Calculated properties

[r²SCAN+rVV10] α-cristobalite SiO2(101) with 4.9 single silanols per nm², band of the twist of CH2 bonded to two C (mixed with the wag of CH2 bonded to C and Si; one mode per cell) at the reacting site after the step O-H* + Si(nPr)(OMe)3 → O-Si(nPr)(OMe)2* + MeOH, 1.6 nm² cell (remark: such values missed their lab check in r2SCAN+rVV10; the product may have lower forms): harmonic frequency = 1321 1/cm
[PBEsol at r²SCAN's lattice] Si, pair made of a substitutional Pt impurity and a F interstitial, charge -1, C1 but nearly Cs symmetry, local vibrational mode: the only one found about its light atoms, mainly a stretch of Si-F (remark: further local modes may be missing): ω_harm (64-site cell, 1 k-point) = 709 1/cm